Si0.5Ge0.5(100)-2×1 with one H saturating the dangling bond of each dimer atom, etch step (*Ge)(*GeH)(*Si)Si(OH) + H2O(g) → (*GeH)(*Si)Si(OH)2 + *GeH (H2O breaking the Si-Ge back bond), at the Si that starts bonded to O at 1.66, Si at 2.36, Ge at 2.40 and Ge at 2.47 Å, whose 2.40 Å bond breaks, 1.22 nm² cell | r2SCAN+rVV10 (remark: this method missed its lab check on barriers; one random arrangement of the alloy) | activation energy from the adsorbed state 1.47 eV | relative TS energy (separated reactants = 0) 0.95 eV | backward barrier 1.17 eV
methylated a-SiO2 representing SiOCH, with surface densities of 2.8 nm⁻² for Si-CH3 and 1.4 nm⁻² for OH, reaction O-H* + RuCp2 → O-Ru(C5H5)* + CpH (RuCp2 = bis(cyclopentadienyl)ruthenium), 1.45 nm² cell | r2SCAN+rVV10 (remark: this method missed its lab check on barriers; a lower path may exist; one patch of a glass that a learned potential made; the slab may have a lower form) | activation barrier from the adsorbed state 2.11 eV | E_TS − E(separated reactants) 1.35 eV
amorphous HfO2 with 6.7 OH per nm², reaction O-H* + SiPh(OMe)3 → O-SiPh(OMe)2* + MeOH (SiPh(OMe)3 = trimethoxy(phenyl)silane), 1.19 nm² cell | optB88-vdW//r2SCAN+rVV10 (remark: r2SCAN+rVV10 missed its lab check on barriers; includes a surface proton's move; one patch of a glass that a learned potential made; the saddle covers only part of the step) | activation barrier from the adsorbed state 0.68 eV
clean Si(001)-2×1, strained by −3.0% in its plane, reaction SiH4(g) → SiH3* + H* (dissociative adsorption) at the two atoms of one dimer (bare Si and bare Si), 2.22 nm² cell | RPBE//r2SCAN+rVV10 (remark: r2SCAN+rVV10 missed its lab check on barriers) | activation energy from the adsorbed state 0.35 eV | saddle-point energy relative to the separated reactants 0.37 eV | reverse activation barrier E_a(rev) 1.96 eV
amorphous Al2O3 with 7.2 OH per nm², reaction C3H9Si* + H2 → C3H10Si + H* at a full inhibitor layer of (diethylamino)trimethylsilane (bound by SiMe3(NEt2) + H* → SiC3H9* + C4H11N; 2.7 per nm²), 1.11 nm² cell | HSE06-D3(BJ)//r2SCAN+rVV10 (remark: r2SCAN+rVV10 missed its lab check on layers' densities and losses; one patch of a glass that a learned potential made; the slab has a lower form) | activation barrier from the adsorbed state 2.16 eV | E_TS − E(separated reactants) 2.08 eV | reaction energy before product desorption, relative to the separated reactants 0.98 eV | energy of the separated products relative to the separated reactants 1.39 eV | gaseous product desorption energy 0.40 eV
clean Cu(111), reaction toluidine → C7H8N* + H* (by C-H scission; toluidine = p-toluidine), 0.88 nm² cell | r2SCAN+rVV10 (remark: this method missed its lab check on barriers) | activation barrier from the adsorbed state 1.32 eV | E_TS − E(separated reactants) -0.01 eV
bare TiN(100) slab, reaction RuCp2 → C10H9Ru* + H* (by C-H scission, on the surface's metal atoms; RuCp2 = bis(cyclopentadienyl)ruthenium), 1.16 nm² cell | r2SCAN+rVV10 (remark: this method missed its lab check on barriers) | activation barrier from the adsorbed state 1.51 eV | E_TS − E(separated reactants) 0.74 eV
Ge(100)-(2×1), with one H on each dimer atom, etch step (*Ge)2(*GeH)GeH + HCl(g) → (*Ge)2(*GeH)GeCl + H2(g) (HCl replacing H), 1.28 nm² cell | RPBE//r2SCAN+rVV10 (remark: r2SCAN+rVV10 missed its lab check on barriers) | activation energy from the adsorbed state 1.26 eV | relative TS energy (separated reactants = 0) 1.40 eV | reverse activation energy relative to the adsorbed products 1.93 eV | maximum energy increase from any state to any later state along the reaction path, counting desorption 1.40 eV
β-Si3N4(10-10) with 4.5 NH2 and 4.5 NH per nm², reaction NH2* + H2S → SH* + NH3 (surface group's replacement), 1.32 nm² cell | ωB97M-V//r2SCAN+rVV10 with a CCSD(T) cluster correction (remark: not checked against measurements) | activation barrier relative to an intermediate 0.94 eV | saddle-point energy relative to the separated reactants 0.61 eV | reverse activation energy from the adsorbed products 0.70 eV | energetic span δE, max(E_j − E_i) with state j after state i, desorption included 0.99 eV
amorphous Si2N2O (1.7 NH2/nm², 3.4 OH/nm², 3.4 NH/nm²), reaction N-H* + Si3H8 → N-SiH(SiH3)2* + H2, 1.18 nm² cell | r2SCAN+rVV10 (remark: this method missed its lab check on barriers; its edge-sharing tetrahedra may be unusually reactive; one patch of a glass that a learned potential made; the slab has a lower form) | activation barrier from the adsorbed state 1.65 eV | E_TS − E(separated reactants) 1.07 eV
4H-SiC(000-1) with H on all other sites, reaction C2H2(g) → C2H2* (addition to dangling bonds; one C atom bonds to the bare site) at a bare C atom, a neighbouring C bears H, 0.98 nm² cell | r2SCAN+rVV10 (remark: this method missed its lab check on barriers) | activation energy from the adsorbed state 0.19 eV | saddle-point energy relative to the separated reactants -0.04 eV | reverse activation barrier E_a(rev) 1.34 eV
clean Co(0001), reaction Mo(MeCp)(CO)2(NO) → C8H6MoNO3* + H* (by C-H scission; Mo(MeCp)(CO)2(NO) = dicarbonyl(methylcyclopentadienyl)(nitrosyl)molybdenum), 0.84 nm² cell | optB88-vdW//r2SCAN+rVV10 (remark: r2SCAN+rVV10 missed its lab check on barriers; other bonds change too) | activation barrier from the adsorbed state 1.24 eV | E_TS − E(separated reactants) -1.72 eV